First-principles data

Compound, Space group, Functional, Calculated band gap [eV]
Mg2SiGeO6, Cm, PBE0@PBE, 6.11